formula & space group & method & electronic density of states near the Fermi level (within about 0.2 eV) [states/eV per atom] & shear modulus (VRH average) [GPa] & E_Hill [GPa] & stiffness matrix element C11 [GPa] & stiffness matrix element C12 [GPa] & stiffness matrix element C13 [GPa] \\
\hline
V5MoC4 & P4/m, No. 83 & PBEsol & 0.495 & 177.4 & 447.8 & 567.5 & 195.3 & 194.1 \\